According to PBE, a nanosheet of MoSeTe (remark: doubtful) has an electron affinity (EA) of 4.23 eV.